GGA-PBE predicts that a neutral cadmium monovacancy (site 4 of 4) in trigonal ordered Cd0.5Zn0.5S [P3m1, no. 156] (48-site supercell, all Δμ = 0 relative to the elemental phases) has an E_f of 3.7 eV.

MACE-MPA-0+D3(BJ) (machine-learned potential) gives a neutral tellurium monovacancy (site 4 of 9) in triclinic BiSb5Te9 [P1, no. 1] (30-site supercell, all Δμ = 0 relative to the elemental phases) an E_f of 1.5 eV.

PBE+D3(BJ)-ATM+SOC gives a neutral yttrium monovacancy (next to 3 Mg and 9 Y) in hexagonal MgY [P-6m2, no. 187] (in the magnesium-rich limit, using a cell of 24 atoms) (remark: doubtful: it includes the strain energy of another functional's geometry) an E_f of 1.4 eV.

PET-OMAD-S (machine-learned potential) predicts that a neutral H interstitial in TiB [Pnma] (32-atom cell, B-rich) has an E_f of -0.5 eV.

LDA predicts that a neutral silicon monovacancy (4-fold site) in rhombohedral Ge2SiN4 [R3m, no. 160] (28-site supercell, all Δμ = 0 relative to the elemental phases) (remark: doubtful: it includes the strain energy of another functional's geometry) has an E_f of 10.1 eV.

GGA-PBE gives a neutral sulfur monovacancy (site 3 of 3) in trigonal Pb6S5Se [P-3m1, no. 164] (36-site supercell, all Δμ = 0 relative to the elemental phases) (remark: doubtful: it includes the strain energy of another functional's geometry) an E_f of 1.8 eV.

LDA predicts that a neutral P vacancy (site 5 of 8) in In2GaAlP4 [Cm] (32-atom cell, from the pure elements) (remark: doubtful: it includes the strain energy of another functional's geometry) has an E_f of 2.3 eV.

rSCAN gives a neutral hafnium-on-titanium antisite in tetragonal Hf2ZrTiO8 [I-4, no. 82] (48-site supercell, all Δμ = 0 relative to the elemental phases) (remark: doubtful: it includes the strain energy of another functional's geometry) an E_f of -1.3 eV.

optB88-vdW gives a neutral tantalum-on-titanium antisite in hexagonal TiTaSi2 [P-6m2, no. 187] (36-site supercell, all Δμ = 0 relative to the elemental phases) (remark: doubtful: it includes the strain energy of another functional's geometry) an E_f of 0.4 eV.

GGA-PBE predicts that the neutral lithium interstitial in cubic ordered Al0.25Ga0.75Sb [P-43m, no. 215] (32-site supercell, all Δμ = 0 relative to the elemental phases) (remark: doubtful) has an E_f of -0.1 eV.

GGA-PBEsol predicts that a neutral Ag-on-Mg antisite in MgAgSb [I-4m2] (under +1.2% of biaxial strain in the (001) plane, 24-atom cell, from the pure elements) has an E_f of 1.0 eV.

PET-OMat-S (machine-learned potential) predicts that a neutral silicon monovacancy in tetragonal ordered Sn0.5Si0.5C [P-4m2, no. 115] (32-site supercell, all Δμ = 0 relative to the elemental phases) has an E_f of 7.3 eV.

GGA-PBEsol predicts that a neutral zirconium monovacancy (site 1 of 2) in tetragonal Zr2GeSiO8 [I-4, no. 82] (24-site supercell, all Δμ = 0 relative to the elemental phases) (remark: doubtful: it includes the strain energy of another functional's geometry) has an E_f of 17.1 eV.

MACE-MPA-0 (machine-learned potential) predicts that a neutral tellurium monovacancy in rhombohedral SnGeSeTe [R3m, no. 160] (28-site supercell, all Δμ = 0 relative to the elemental phases) has an E_f of 1.5 eV.

r²SCAN gives a neutral zirconium monovacancy in orthorhombic Mg2ZrO4 [Imma, no. 74] (28-site supercell, all Δμ = 0 relative to the elemental phases) (remark: doubtful: it includes the strain energy of another functional's geometry) an E_f of 16.1 eV.

PET-OMAD-S (machine-learned potential) gives a neutral germanium-on-silicon antisite (site 3 of 3) in monoclinic ordered Ge0.7Si0.3 [Cm, no. 8] (in the silicon-rich limit, using a cell of 30 atoms) an E_f of 0.0 eV.

GGA-PBE predicts that the neutral carbon interstitial in delta-molybdenum mononitride [P6_3mc, no. 186] (in the nitrogen-rich limit, using a cell of 32 atoms) has an E_f of 3.6 eV.

GGA-PBEsol predicts that a neutral niobium monovacancy in hexagonal NbWS2Se2 [P-6m2, no. 187] (24-site supercell, all Δμ = 0 relative to the elemental phases) (remark: doubtful: it includes the strain energy of another functional's geometry) has an E_f of 3.9 eV.

GGA-PBEsol gives a neutral hafnium-on-niobium antisite in tetragonal HfNbC2 [P4/mmm, no. 123] (32-site supercell, all Δμ = 0 relative to the elemental phases) (remark: doubtful) an E_f of -0.7 eV.

PET-OMAD-S (machine-learned potential) predicts that a neutral titanium-on-copper antisite in B11 TiCu (in the titanium-rich limit, using a cell of 32 atoms) has an E_f of 0.7 eV.

MACE-MPA-0 (machine-learned potential) predicts that a neutral In vacancy in InAlP2 [P-4m2] (under -1% of biaxial strain in the (001) plane, 32-atom cell, from the pure elements) has an E_f of 2.7 eV.

PET-OMat-S (machine-learned potential) gives a neutral sulfur monovacancy in trigonal MgZnSSe [P3m1, no. 156] (36-site supercell, all Δμ = 0 relative to the elemental phases) an E_f of 3.6 eV.

MACE-MPA-0+D3(BJ) (machine-learned potential) predicts that a neutral magnesium-on-tin antisite in tetragonal MgCu2SnTe4 [I-4, no. 82] (32-site supercell, all Δμ = 0 relative to the elemental phases) has an E_f of -0.4 eV.

MACE-MPA-0+D3(BJ) (machine-learned potential) predicts that a neutral In vacancy in InGa3Se2S2 [P3m1] (32-atom cell, from the pure elements) has an E_f of 2.3 eV.

GGA-PBEsol gives the neutral lithium interstitial in zinc-blende scandium nitride [F-43m, no. 216] (in the nitrogen-rich limit, using a cell of 32 atoms) an E_f of 0.2 eV.

r²SCAN gives a neutral oxygen monovacancy in hexagonal aluminum monoxycarbide [P-6m2, no. 187] (32-site supercell, all Δμ = 0 relative to the elemental phases) (remark: doubtful) an E_f of 5.9 eV.

r²SCAN predicts that a neutral tin monovacancy in rhombohedral ordered Sn0.125Si0.875 [R3, no. 146] (in the silicon-rich limit, using a cell of 32 atoms) (remark: doubtful: it includes the strain energy of another functional's geometry) has an E_f of 3.6 eV.

LDA predicts that a neutral selenium monovacancy (site 2 of 3) in trigonal ordered WS0.5Se1.5 [P3m1, no. 156] (24-site supercell, all Δμ = 0 relative to the elemental phases) (remark: doubtful: it includes the strain energy of another functional's geometry) has an E_f of 3.3 eV.

MACE-MPA-0 (machine-learned potential) predicts that a neutral N vacancy in antiperovskite La3InN [Pm-3m] (40-atom cell, from the pure elements) has an E_f of 3.5 eV.

r²SCAN gives a neutral aluminum monovacancy (next to 4 As) in trigonal Al3PAs2 [P3m1, no. 156] (24-site supercell, all Δμ = 0 relative to the elemental phases) (remark: doubtful) an E_f of 4.4 eV.

GGA-PBEsol gives a neutral oxygen monovacancy (site 6 of 6) in rhombohedral Zn3InAlO6 [R3m, no. 160] (33-site supercell, all Δμ = 0 relative to the elemental phases) an E_f of 4.1 eV.

GGA-PBEsol predicts that a neutral Sc vacancy (8-fold site) in Sc5Si3 [P63/mcm] (32-atom cell, Sc-rich) has an E_f of 2.9 eV.